Crystal, Symmetry, Functional, Remark, B/G, Compressional wave velocity [km s⁻¹], Shear wave velocity [km s⁻¹], Average sound velocity [km s⁻¹], TD [K], Amorphous limit of the lattice thermal conductivity [W m-1 K-1]
triclinic Bi₂AlSe₂BrCl₄, P1̄, r2SCAN+rVV10, -, 1.79, 2.89, 1.64, 1.82, 179, 0.37
HfCoAl, P-62m, r2SCAN, "metallic, and in good metals electrons carry most of the heat", 1.91, 5.15, 2.86, 3.19, 382, 0.98